Calculated properties

HSE06 ΔSCF on r2SCAN geometries run on amorphous 5:1:6 indium-gallium-zinc oxide, O atom (neighbours Zn at 2.00 Å (which has 4 O), Zn at 2.03 Å (4 O), In at 2.18 Å (6 O), In at 2.40 Å (6 O)), pristine structure from quench run 6 (remark: not checked against measurements; a learned potential made the glass) finished: O 1s core-level binding energy shift relative to the O average in the defect-free film = -0.22 eV
r2SCAN ΔSCF on HSE06 geometries run on a-Al2O3/a-InGaZn4O7 stack, O atom (bonded to 2 Al at 1.77 to 1.82 Å and 1 In at 2.32 Å; bonded to the added In; 1.8 Å into the amorphous Al2O3 from the interface) at In on Al's site (charge 0; 2.1 Å into the amorphous Al2O3 from the interface) in a stack (remark: atoms' shifts narrowly missed their lab check; one small model of the interface) finished: ΔBE(O 1s) vs. the interior mean of defect-free amorphous Al2O3 = 0.00 eV
HSE06 ΔSCF on r2SCAN geometries run on amorphous GaZnO_x (Ga/Zn = 1/2), O atom (of a hydroxyl; neighbours Ga at 1.90 Å (which has 4 O), Zn at 2.04 Å (4 O), Zn at 2.26 Å (5 O); H at 1.011 Å; 1.01 Å from the defect) at interstitial H (charge +1; as a hydroxyl; nearest metals Zn at 2.3 Å, Zn at 2.5 Å, Ga at 2.6 Å, Zn at 2.8 Å and Zn at 2.9 Å) (remark: a learned potential made the glass; without the cell's charged background, about 0.2 eV higher per unit of positive charge) finished: O 1s core-level binding energy shift relative to the O average in the defect-free film = 1.10 eV
LAK ΔSCF on r2SCAN geometries run on amorphous Ga-Zn oxide (Ga:Zn = 5:1), O atom (of a hydroxyl; neighbours Ga at 1.91 Å (which has 4 O), Zn at 1.98 Å (4 O), Zn at 2.24 Å (5 O); H at 1.005 Å; 1.01 Å from the defect) at an O vacancy holding two H (charge +2; as one H on metal and a hydroxyl; the missing O was bonded to 3 Ga; nearest metals Ga at 1.8 Å, Ga at 1.8 Å, Ga at 2.5 Å, Ga at 3.3 Å and Ga at 3.4 Å) (remark: a learned potential made the glass; without the cell's charged background, about 0.2 eV higher per unit of positive charge) finished: O 1s core-level binding energy shift relative to the O average in the defect-free film = 1.40 eV
HSE06 ΔSCF run on film of HfO2 on SiO2-covered Si(110), O atom (bonded to 3 Hf at 2.02 to 2.28 Å; 5.2 Å from the defect's centre; 3.2 Å into the amorphous HfO2 from the SiO2/HfO2 interface nearest the channel's lower face) at interstitial H (charge +1; 5.2 Å into the amorphous HfO2 from the SiO2/HfO2 interface nearest the channel's lower face) in a stack (remark: atoms' shifts narrowly missed their lab check; one small model of the interface; includes a wider rearrangement of the stack; includes this model's interface dipole) finished: O 1s binding energy shift with respect to the average peak position within the amorphous SiO2 on top of the channel without the defect = -1.27 eV
r2SCAN ΔSCF run on amorphous InGaO_x (In/Ga = 1/1), O atom (of a hydroxyl; neighbours In at 2.14 Å (which has 5 O), In at 2.19 Å (5 O), In at 2.34 Å (5 O); H at 1.020 Å; 1.02 Å from the defect) at interstitial H (charge -1; as a hydroxyl; nearest metals Ga at 2.5 Å, In at 2.5 Å, In at 2.7 Å, In at 2.7 Å and In at 2.8 Å) (remark: a learned potential made the glass; it may ionize in a larger cell; metals trap two of the electrons, and in HSE06 such forms are almost never as stable as charge +1; includes a lasting rearrangement of the glass; without the cell's charged background, about 0.2 eV higher per unit of positive charge) finished: O 1s core-level binding energy shift relative to the O average in the defect-free film = 1.00 eV
r2SCAN ΔSCF on r2SCAN+rVV10 geometries run on hydroxylated monoclinic HfO2 (-111) facet with 2.3 terminal OH and 2.3 μ-OH groups per nm², O atom (bonded to C, and to Hf of the surface) of intact adsorbed RuCpEt(CO)2, coverage 0.76 × 10¹⁴ cm⁻² (remark: not checked against measurements) finished: core-level O 1s binding-energy shift (relative to O bonded to C in gaseous RuCpEt(CO)2) = -0.08 eV, initial-state part of the O 1s shift (relative to O bonded to C in gaseous RuCpEt(CO)2) = 1.05 eV, final-state (screening) part of the O 1s shift (relative to O bonded to C in gaseous RuCpEt(CO)2) = -1.13 eV
r2SCAN ΔSCF run on amorphous 1:1:2 indium-gallium-zinc oxide, O atom (neighbours Ga at 1.86 Å (which has 4 O), Zn at 1.95 Å (4 O), Zn at 1.97 Å (4 O), Zn at 2.00 Å (4 O)), pristine structure from quench run 7 (remark: not checked against measurements; a learned potential made the glass) finished: O 1s core-level binding energy shift relative to the O average in the defect-free film = 0.38 eV
r2SCAN ΔSCF run on amorphous 1:4:1 indium-gallium-zinc oxide, O atom (of a hydroxyl; neighbours Ga at 1.87 Å (which has 4 O), In at 2.24 Å (6 O), Zn at 2.49 Å (4 O); H at 0.973 Å; 0.97 Å from the defect) at interstitial H (charge +1; as a hydroxyl; nearest metals Ga at 2.3 Å, Ga at 2.6 Å, In at 2.7 Å, Zn at 3.0 Å and Ga at 3.2 Å) (remark: a learned potential made the glass; without the cell's charged background, about 0.2 eV higher per unit of positive charge) finished: O 1s core-level binding energy shift relative to the O average in the defect-free film = 2.15 eV
r2SCAN ΔSCF on r2SCAN+rVV10 geometries run on hydroxylated monoclinic ZrO2(001), with 7.5 bridging OH per nm², O atom (in C9H21O3Ti; bonded to C and Ti, and to Zr of the surface) of the adsorbed product of the step O-H* + Ti(OiPr)4 → O-Ti(OiPr)3* + iPrOH, coverage 0.93 per nm² (remark: not checked against measurements; the product may have lower forms) finished: core-electron binding-energy shift of O 1s relative to O bonded to C and Ti in Ti(OiPr)4 vapour = -0.17 eV, initial-state part of the O 1s shift (relative to O bonded to C and Ti in gaseous Ti(OiPr)4) = 0.91 eV, final-state (screening) part of the O 1s shift (relative to O bonded to C and Ti in gaseous Ti(OiPr)4) = -1.08 eV
PBEsol ΔSCF on r2SCAN geometries run on m-HfO2(010) between Pt(111) electrodes, added O atom (bonded to 1 Pt at 2.00 Å and 2 Hf at 2.06 to 2.07 Å; 1.9 Å into the monoclinic HfO2(010) from the electrode's outer plane) at interstitial O (1.9 Å into the monoclinic HfO2(010) from the electrode's outer plane) in a stack (remark: atoms' shifts narrowly missed their lab check; one small model of the interface; the shift's zero is unsure by a few tenths of an eV) finished: O 1s core-level binding-energy shift ΔEB from the mean peak position 3 to 5.5 Å from the metal in monoclinic HfO2(010) with the defect absent = -0.73 eV, O 1s initial-state BE shift relative to the average for atoms between 3 and 5.5 Å from the metal in pristine monoclinic HfO2(010) = -0.04 eV, final-state part of the O 1s CLS vs. the mean line in pristine m-HfO2(010) at 3–5.5 Å from the metal = -0.69 eV
LAK ΔSCF on r2SCAN geometries run on amorphous 1:2:1 indium-gallium-zinc oxide, O atom (neighbours Ga at 1.83 Å (which has 3 O), Ga at 1.85 Å (5 O), Ga at 1.89 Å (5 O); 2.56 Å from the defect) at an O vacancy holding two H (charge 0; as two H on metals; the missing O was bonded to 2 Ga and 1 Zn; nearest metals Zn at 1.7 Å, Ga at 1.9 Å, Ga at 2.1 Å, Ga at 3.1 Å and Zn at 3.3 Å) (remark: not checked against measurements; a learned potential made the glass) finished: O 1s core-level binding energy shift relative to the O average in the defect-free film = 0.27 eV